## Al₂InGa₃PAs₅ (R3)
r2SCAN results
remark: doubtful
computed band gap: 0.98 eV

## Y₂VO₅ (C2/c)
PBEsol results
computed highest occupied to lowest unoccupied eigenvalue gap: 0.121 eV

## BaZrWN₄(110) (P2₁/m), 8.0 Å thin film
PBEsol results
remark: doubtful: the cells may differ in a second way, such as a distortion that only some of them made, so their differences needn't come from the stated change
ionization potential (IP): 3.75 eV

## UTcC₂(001) (Pnma), 16.4 Å thin film
r2SCAN results
E_vac − EF: 4.70 eV